Calculated properties

*HCO → *CO + *H on the Al/Ir-terminated IrAl(110) facet / rev-vdW-DF2 (remark: this method missed its lab check) / intrinsic activation energy of the surface step, from the adsorbed reactant 0.82 eV
Si vacancy (V_Si) near the interface of SiO2 with the polar basal faces of 4H-SiC, in 4H-SiC, 1.3 Å from C-face SiO2/4H-SiC(000-1) interface 2, site coordinated by 4 C / HISS (remark: one site in one model; the defect moves or rebonds away from this site; the same calculation in HSE06 missed its lab check) / U_eff (q = +1) 1.75 eV / U_eff (q = 0) -0.29 eV / U_eff (q = -1) 1.17 eV
O + Ga system (two neutral atoms in free space), lowest state found, V(r)/(Z_1Z_2e²/4πε_0r) / scalar-relativistic r2SCAN (remark: not checked against measurements) / screening function φ(1.5 Å) -0.00156
ruthenium metal (Ru) (space group P63/mmc, hexagonal), Ru-site S at an ⟨a⟩ edge dislocation of the prismatic slip system, 1/3⟨11-20⟩(1-100) slip system, line direction ξ = [0001], 1 defect per 8.5 Å of line length / PBEsol (remark: the same calculation in r2SCAN missed its lab check in other metals) / binding energy to the dislocation (positive = attractive) 2.72 eV
gaseous TaCl, name: tantalum monochloride / binary-encounter-Bethe (BEB) theory on Hartree-Fock orbitals with an ωB97M-V threshold (remark: not checked against measurements; its ionization threshold is unsure; Hartree-Fock's electronic state may differ from DFT's; a ground state's spin is unsure) / total electron-impact ionization cross section at 8 eV 0.0690 Å² / total electron-impact ionization cross section at 10 eV 0.644 Å² / total electron-impact ionization cross section at 12 eV 1.48 Å² / total electron-impact ionization cross section at 15 eV 2.81 Å² / total electron-impact ionization cross section at 20 eV 4.95 Å² / total electron-impact ionization cross section at 30 eV 7.22 Å²
*CCN → *C2 + *N on the Co/Si-terminated CoSi(100) facet / optB88-vdW//rev-vdW-DF2 (remark: the same calculation in rev-vdW-DF2 missed its lab check) / intrinsic activation energy of the surface step, from the adsorbed reactant 1.47 eV
elementary step SiFCH3* → CH3* + SiF* on the Ru/Si-terminated (110) surface of RuSi in the CsCl structure type / r2SCAN+rVV10//rev-vdW-DF2 (remark: not checked against measurements) / reaction energy with each species adsorbed separately 0.82 eV
Al6Ru (space group Cmcm, orthorhombic), DFT-r2SCAN optimised structure, b_0 < a_0 < c_0 / PBEsol + Boltzmann transport with a constant mean free path (remark: the same calculation in r2SCAN missed its lab check; a component's sign depends on the scattering that is assumed; so anisotropic that a polycrystal's value can lie far from the mean) / ordinary R_H at 295 K (H ∥ a, low-field limit, negative if electron-like) -1.01 ×10⁻¹⁰ m³/C / ordinary low-field Hall coefficient R_H for B ∥ b at 295 K (negative for electrons) -0.592 ×10⁻¹⁰ m³/C / initial slope dρ_H/dB of the ordinary Hall resistivity at 295 K for B ∥ c (negative if electron-like) 9.50 ×10⁻¹⁰ m³/C / ordinary R_H at 295 K (low-field limit, directional average, negative if electron-like) 2.63 ×10⁻¹⁰ m³/C